First-principles data

1. Ba2NH (P-3m1), (11-20) surface, 3.9 Å film: HSE06 ionization potential (IP) 2.1 eV
2. C15 Co2Nb, Sb_Co, 25% Sb: WC N(E) within ~0.4 eV of E_F 1.310 states/eV per atom
3. SnZnY2 (#11): r2SCAN+D3(BJ)-ATM atomic volume 25 Å3/atom
4. AlPt3(311) surface (#221), 4.7 Å film: HSE06 (remark: doubtful: it includes the strain energy of another functional's geometry) γ_surf 2.0 J m⁻²
5. TiKPSe5(001) surface (#12), 13.1 Å film: r2SCAN conduction band minimum below the vacuum level 4.6 eV
6. Pb2NaO6I (#14), N_O (site 3 of 3), 1 in 24: PBEsol calculated energy of the lowest unoccupied state relative to the highest occupied state 0.163 eV
7. GaInBa2O5 (#46): LDA calculated largest gap near E_F 1.548 eV, calculated energy of the lowest unoccupied state relative to the highest occupied state 1.548 eV
8. TaAgSrS4(100) surface (#11), 11.8 Å film: rev-vdW-DF2 (remark: doubtful: it includes the strain energy of another functional's geometry) γ_surf 0.6 J m⁻²
9. PdBa2O3(001) surface (#71), 19.8 Å film: LDA (VWN) N(E) within ~0.2 eV of E_F 0.162 states/eV per atom
10. IrMgGe(100) surface (#129), 6.1 Å film: r2SCAN calculated energy gap 0.0 eV
11. Sr2PbO4-type manganese(II) orthogermanate(010) surface, 13.9 Å film: LDA (remark: not the ground state; doubtful: it includes the strain energy of another functional's geometry) γ_surf 1.1 J m⁻²
12. Ag (Fm-3m), Lu substituting for Ag, 1 in 27: PBEsol N(E) within ~0.4 eV of E_F 0.305 states/eV per atom
13. MoMgF5 (#15): r2SCAN (remark: not the ground state) maximum atom-resolved spin moment 1.950 μ_B
14. OsBa2HO6 (#8): HSE12s (remark: not the ground state; doubtful) calculated largest gap near E_F 1.673 eV
15. VTa2N3 (#187), neutral Vac_V, 24-atom cell: PBEsol average outward breathing displacement of the defect's nearest neighbours 0.106 Å, largest displacement of a host atom 0.114 Å
16. Ag5MgSr (#119): PBEsol atomic volume 20 Å3/atom